First-principles data

r2SCAN+rVV10 run on hexafluorobutadiene adsorbed on bare Mo(110), coverage 0.89 per nm², intact (remark: at best metastable, as a reacted form is lower in r2SCAN+rVV10) finished: energy cost of deforming the surface to its adsorbed geometry = 0.25 eV, distortion energy of the adsorbate, E_dist,ads = 4.78 eV, ΔE_int of the deformed adsorbate and slab = -8.30 eV, nonlocal vdW term of the adsorption energy = -0.68 eV
r2SCAN+rVV10 run on freestanding (101)-oriented HfO₂ thin film 8 cation layers thick, cut from the ferroelectric orthorhombic Pca2_1 phase, polar axis c, at +1.5% biaxial strain, with 1 × (OH⁻ added on the positive face and H⁺ added on the negative face) per 37 Å² cell (remark: not checked against measurements; sensitive to the arrangement of H) finished: ΔE_vac (P+ surface minus P− surface) = 1.63 eV, ionisation potential shift relative to the clean slab (measured from the bulk valence band maximum, averaged over the two faces) = 0.06 eV
r2SCAN+rVV10 run on clean Si0.5Ge0.5(001)-2×1, band of the antisymmetric Si-Cl stretch of Cl bonded to Si (one mode per cell) at the reacting site after the step SiH2Cl2(g) → SiHCl2* + H* (at the two atoms of one dimer (bare Si and bare Si)), 2.5 nm² cell (remark: the product may have lower forms) finished: mean length of the bonds involved in the stretch = 2.054 Å, longitudinal Cartesian force constant between the bonded atoms = 14.5 eV/Å²
ωB97M-V//ωB97X-D3(BJ) run on gas-phase dissociative ionization e⁻ + InMe(OH2) → InMe + H2O⁺ + 2 e⁻ (remark: not checked against measurements) finished: thermochemical onset at 0 K = 12.71 eV
r2SCAN ΔSCF on r2SCAN+rVV10 geometries run on AlN(10-10), with one NH2 on each top Al and one H on each top N, surface N atom (bonded to H and Al, and to Al of the adsorbate; accepting an H bond from N; 0.2 Å below the adsorbate-free surface's top heavy atom) beside the adsorbed product of the step N-H* + N-AlEt2* → (N)2AlEt* + C2H6 (earlier: AlEt3 monomer binds at N-H and loses Et as C2H6), coverage 1.08 per nm² (remark: its lab check passed, but had no case like this; the product may have lower forms) finished: N 1s XPS peak position on a binding-energy scale zeroed at the adsorbate-free surface's vacuum level and calibrated with one measured line = 400.73 eV, ΔE_B(N 1s) relative to the substrate line = -0.13 eV, N 1s initial-state shift vs. the substrate line = -0.52 eV, N 1s core-level shift from the substrate line (final-state part only) = 0.39 eV
BEEF-vdW on rev-vdW-DF2 geometries run on (0001) face of bare cobalt, ordered monolayer of the phosphonic acid C11H23O3P (R-PO(OH)2 → RPO3H* + ½ H2, R = undec-10-enyl), 3.17 molecules per nm², 1 per cell (remark: not checked against measurements) finished: average reaction energy per adsorbate (uncoated surface and gas as reference, negative = favourable) = -1.77 eV, bare-substrate work function = 5.13 eV
LDA run on polar orthorhombic (Pca21) ZrO2 with Ni on 3.12% of the cation sites and compensating vacancies on 1.56% of the O sites, stress-free, one quasi-random Zr31NiO63 cell (remark: not checked against measurements) finished: orientationally averaged ε_∞ = 5.52
ωB97M-V//ωB97X-D3(BJ) run on gaseous Ta(NtBu)(NEt2)2, name: (tert-butylimido)bis(diethylamido)tantalum finished: energy of the optimised, rearranged cation relative to the vertically ionised molecule = -0.55 eV, energy of the optimised anion relative to the vertically formed anion = -0.06 eV
r2SCAN+rVV10 run on H₂ adsorbed on the clean Ru(0001) surface, coverage 0.99 per nm², intact (remark: partly dissociated, with a bond stretched by over 18%; at best metastable, as a reacted form is lower in r2SCAN+rVV10) finished: closest bonding distance of adsorbate H to surface Ru = 1.70 Å, largest change in d(H–H) from the free to the adsorbed molecule = 0.202 Å
PBE0-D3(BJ)//ωB97X-D3(BJ) run on the gas-phase ion-pair formation e⁻ + LaMeCl2 → LaMeCl⁺ + Cl⁻ + e⁻ (remark: not checked against measurements) finished: thermochemical onset at 0 K = 7.30 eV
r2SCAN with semicore states run on In₂O₃ in the amorphous phase, O atom (bonded to 3 In at 2.03 to 2.22 Å), defect-free, quenched sample 1 (remark: such values missed their lab check; a learned potential made the glass) finished: oxygen-17 quadrupolar coupling C_Q = 2.35 MHz
r2SCAN+rVV10+SOC run on O-doped puckered SnSe monolayer, O on the Se sublattice, free-standing (remark: such values missed their lab check) finished: charge-state transition level (2−/0) referenced to the VBM = 1.45 eV, charge-state transition level (2−/0) under the CBM = -0.15 eV, vacuum-aligned ε(0/-2) = -3.19 eV
HISS run on 3C-SiC, V_Si, net spin 2 μB at charge 0 and 3 μB at charge -1, in a metastable form at charge 0 (remark: may be a broken-symmetry spin state; such values missed their lab check) finished: lattice relaxation energy in charge state 0, starting from the relaxed structure of charge state -1 = 0.25 eV, Huang–Rhys factor for lattice relaxation after the charge-state change -1 → 0, evaluated in charge state 0 = 3.8, effective phonon energy ħΩ in charge state 0, along the 0/-1 configuration coordinate = 55 meV, lattice relaxation energy in charge state -1, starting from the relaxed structure of charge state 0 = 0.25 eV, Huang–Rhys factor for lattice relaxation after the charge-state change 0 → -1, evaluated in charge state -1 = 3.8, effective phonon energy ħΩ in charge state -1, along the 0/-1 configuration coordinate = 55 meV
r2SCAN+rVV10 run on SiO₂(101) (α-cristobalite, 4.9 single silanols/nm²), band of the wag of NH2 bonded to Mo (mixed with the Mo-N stretch of NH2 bonded to Mo; one mode per cell) at the reacting site after the step O-MoCl4* + NH3 → O-MoCl3(NH2)* + HCl (earlier: MoCl5 binds at O-H and loses Cl as HCl), 1.6 nm² cell (remark: not checked against measurements; the product may have lower forms; less sure, as it couples to atoms that were held) finished: IR intensity per cell with the field normal to the surface = 39 km/mol
RPBE on rescaled rev-vdW-DF2 geometries run on Hf substituting for one Co atom at a depth of 0.1 Å in Co/Si-terminated CoSi(100) (remark: the same calculation in rev-vdW-DF2 missed its lab check on pure metals) finished: solute segregation energy (zero at the corresponding site 4.3 Å deep, negative where this site is more stable) = -1.84 eV
CCSD(T)//PBE0-D3(BJ) run on gas-phase reaction Al(CH3CH(CH3)O)Cl2 → Al(CH3CH(CH2)O)Cl + HCl (remark: not checked against measurements) finished: molar enthalpy of reaction at 298 K = 246.4 kJ mol⁻¹
r2SCAN+rVV10 run on one Mo adatom on unsupported graphene with a double vacancy whose 4 dangling bonds are each capped by one H, where it lands finished: Bader effective charge of Mo, positive for electron loss = 0.38 e, m_Hirshfeld(Mo) = 5.09 μB, total spin magnetic moment = 6 μB, shortest Mo-C distance = 2.30 Å
r²SCAN run on amorphous In-Ga-Zn oxide (In:Ga:Zn = 2:1:2), Zn atom (bonded to 4 O; 3.81 Å from the defect) at an O vacancy holding one H (charge +1; as H on metal; the missing O was bonded to 1 In, 1 Ga and 1 Zn; nearest metals Ga at 1.8 Å, Zn at 1.9 Å, In at 2.2 Å, In at 3.5 Å and Ga at 3.5 Å) (remark: not checked against measurements; a learned potential made the glass; without the cell's charged background, about 0.2 eV higher per unit of positive charge; with the core hole its sign may differ) finished: initial-state chemical shift of the Zn 1s binding energy from its mean in the defect-free film = 0.14 eV, initial-state zinc 1s core-electron binding energy minus that of the same atom without the defect = 0.03 eV
r²SCAN run on an O vacancy near the interface of amorphous SiO2 on amorphous InGaZnO4, 5.3 Å into the amorphous InGaZnO4 from interface 2, at a site bonded to 2 In + 2 Zn (remark: one site in one model; one charge is only metastable; the glass itself may hold the carrier; not converged with the cell's size; a lower structure may be missing; the same calculation in HSE06 missed its lab check) finished: trap energy E_T − E_V for the +2/0 transition, with respect to the a-InGaZnO₄ valence band = 2.19 eV
r²SCAN run on W (#229), H bound to a monovacancy, H next to 5 W (remark: it has a very soft mode at the vacancy, so its vibrations are rough) finished: H vibrational energy ħω (lowest of three modes, frozen host lattice) = 29 meV, H vibrational energy ħω (middle of three modes, frozen host lattice) = 29 meV, highest of the three localised-mode energies of hydrogen (frozen host) = 182 meV
r²SCAN run on low-density non-crystalline InGaZnO₄ (mass density 4.75 g/cm³), In atom (bonded to 5 O; 3.86 Å from the defect) at an O vacancy (charge +2; the missing O was bonded to 2 In and 1 Ga; nearest metals In at 1.9 Å, In at 2.5 Å, Ga at 2.7 Å, Ga at 3.4 Å and In at 3.8 Å) (remark: not checked against measurements; a learned potential made the glass; without the cell's charged background, about 0.2 eV higher per unit of positive charge; with the core hole its sign may differ) finished: initial-state chemical shift of the In 1s binding energy from its mean in the defect-free film = 0.30 eV, initial-state indium 1s core-electron binding energy minus that of the same atom without the defect = 0.27 eV
LDA run on monoclinic (P21/c) Hf0.5Zr0.5O2 with Ga on 6.25% of the cation sites, Sc on 6.25% of the cation sites and compensating vacancies on 3.12% of the O sites, stress-free, one quasi-random Hf14Zr14Ga2Sc2O62 cell (remark: not checked against measurements) finished: orientationally averaged ε_∞ = 5.05
r2SCAN+rVV10 run on ZrO₂:Gd (Pca2₁, 6.25% cation-site substitution, 1.56% of O sites vacant for charge balance), clamped to the polar phase's (111) plane at +1% biaxial strain, in its own lowest orientation, one quasi-random Zr30Gd2O63 cell finished: volume per cation site = 34.82 Å³, average in-plane normal stress, (σ_1 + σ_2)/2, tension positive = 3.7 GPa
HSE06 run on monoclinic (P21/c) HfO2 with Y on 12.5% of the cation sites and compensating vacancies on 3.12% of the O sites, with the dopants filling adjacent cation planes in turn, normal to the polar phase's c axis, stress-free, Hf28Y4O62 cell finished: average low-frequency dielectric constant at constant strain = 17.2, smallest eigenvalue of the static ε_r tensor at zero strain change = 15.1, intermediate principal static κ at fixed strain = 17.5, highest principal static relative permittivity at constant strain = 19.1